the Au2AgSn (001) surface (space group Cmcm) (7.4 Å film) was studied in PBEsol, where its work function φ equals 4.70 eV.
Within PBEsol, Cd3BeS3Se (space group R3m) is found to have a calculated largest gap near E_F of 1.450 eV and a calculated occupied-unoccupied gap of 1.450 eV.
Within TPSS, N substituting for O (site 2 of 4) in Ru3IrO8 (space group Pmmm) (12.5% N) is found to have a N(E) within ~0.4 eV of E_F of 0.550 states/eV per atom.
Within PBEsol, RuAl2Co (space group Fm-3m) is found to have a cell volume per atom of 12.3 Å3/atom.
A sheet of Al3BN4 was studied in PET-OMAD-S (machine-learned potential), where its average in-plane Young's modulus of the sheet equals 130.6 N/m.
Within HSE06, the (100) surface of Mg2SnSiN4 (space group I-4) (11.8 Å film) is found to have a calculated bandgap energy of 0.72 eV.
Within PBE+SOC, a 2D slab of 2H-NbS2 (4 layers) is found to have a work function φ of 6.11 eV.
the TiNiSi4 (11-20) surface (space group R-3m) (3.6 Å film) was studied in PBEsol, where its work function φ equals 4.35 eV.
Within LDA, Ga_Si (6-fold site) in IrPtSi2 (space group P21/m) (25% Ga) is found to have a N(E) within ~0.4 eV of E_F of 0.253 states/eV per atom.
Within PW91, the K4IrO4 (100) surface (space group I4/m) (7.8 Å film) is found to have a total magnetic moment per atom of 0.33 Bohr magnetons per atom.
Within MACE-MPA-0 (machine-learned potential), ScAl3O6 (space group Cm) is found to have a formation energy of -3.19 eV per atom.
Within PBE, the GaNbO4 (010) surface (space group Cmmm) (10.0 Å film) is found to have a valence band maximum below the vacuum level of 7.19 eV.
HfTa2O6 (space group I4/mmm) was studied in PBEsol, where its formation energy equals -2.81 eV per atom.
Neutral V_Si in Ta3NbC3Si (space group Immm) (32-atom cell) was studied in r2SCAN, where its average outward breathing displacement of the defect's nearest neighbours equals -0.118 Å and its largest displacement of a host atom equals 0.154 Å.
the Si5CGe4 (11-20) surface (space group R3m) (3.8 Å film) was studied in r2SCAN, where its valence band maximum below the vacuum level equals 5.25 eV.
Within PBEsol, the AlBNAs (010) surface (space group Cm) (3.9 Å film) is found to have a work function φ of 4.26 eV.
3R-WS2 was studied in HSE06@PBE, where its calculated bandgap energy equals 1.47 eV. Experimentally, WS2 (R3m) has an optical gap of 2.07 eV (3R).
Neutral Ge_Sn (next to 3 S and 3 Se) in a sheet of Sn2GeS2Se4 (27-atom cell) was studied in LDA, where its calculated largest gap near E_F equals 0.262 eV and its calculated occupied-unoccupied gap equals 0.262 eV.
Neutral V_Ti in TiMoAlC (space group P-6m2) (32-atom cell, from the pure elements) was studied in PET-OMat-S (machine-learned potential), where its E_f equals 4.04 eV.
A (110) film of RhAl (about 8 Å thick, with Ti for the outermost Al) was studied in PBE, where its mean NN distance equals 2.575 Å, its thickness between the outermost atoms equals 6.628 Å and its d_NN between a substituted site and the rest of the film equals 2.614 Å.
the BaN2 (010) surface (space group C2/c) (8.7 Å film) was studied in r2SCAN, where its mean NN distance equals 1.702 Å, its separation of the film's two opposite outermost atomic planes equals 7.404 Å and its shortest interatomic distance d_min equals 1.196 Å.
the Mn2NiO3 (10-10) surface (space group P-3m1) (5.3 Å film) was studied in PBEsol, where its mean NN distance equals 1.931 Å, its separation of the film's two opposite outermost atomic planes equals 4.645 Å and its shortest interatomic distance d_min equals 1.834 Å.
InAlPAs (space group Pmn21) was studied in PBE, where its formation energy equals -0.38 eV per atom.
The (001) surface of ZrSi2 (space group Cmcm) (5.5 Å film) was studied in PBE+rVV10L (remark: doubtful: it includes the strain energy of another functional's geometry), where its surface energy equals 1.85 J/m^2.
Within PBEsol, the MnFe5 (100) surface (space group C2/m) (3.4 Å film) is found to have a N(E) within ~0.2 eV of E_F of 1.416 states/eV per atom, a spin polarization near E_F of -2.74 % and a highest spin magnetic moment among all atomic sites of 2.593 μ_B.
Within PBEsol, the InGaNAs (11-20) surface (space group P3m1) (5.6 Å film) is found to have a mean NN distance of 2.073 Å, a separation of the film's two opposite outermost atomic planes of 4.567 Å and a shortest interatomic distance d_min of 1.842 Å.
Within optB86b-vdW, a 2D slab of ZrSeTe (space group P3m1) (1 layer) (remark: doubtful: it includes the strain energy of another functional's geometry) is found to have a formation energy of -1.03 eV per atom.
the TaW (010) surface (space group Cmme) (6.9 Å film) was studied in r2SCAN, where its mean NN distance equals 2.738 Å, its separation of the film's two opposite outermost atomic planes equals 4.629 Å and its shortest interatomic distance d_min equals 2.694 Å.
Within PBE, a (11-20)-oriented slab of Al2CTe (about 7 Å thick (on the ordered crystal's own axes), with S for the outermost Te) is found to have a valence band maximum below the vacuum level of 5.12 eV.
Within r2SCAN, S_Se in kieserite-type MgH2SeO5 (1 in 4) (remark: doubtful: it includes the strain energy of another functional's geometry) is found to have a substitution energy of -3.47 eV.
Within r²SCAN+rVV10, ReMo3S5Se3 (space group Pm) (remark: doubtful: it includes the strain energy of another functional's geometry) is found to have an E_mix (ref. Mo4S5Se3 and Re4S5Se3, both Pm) of 27.62 meV per atom.
Neutral V_Ge in a sheet of ordered Sn0.5Ge0.5C (32-atom cell) was studied in PBE, where its total spin magnetic moment of the cell equals 4 μ_B and its highest spin magnetic moment among all atomic sites equals 1.179 μ_B.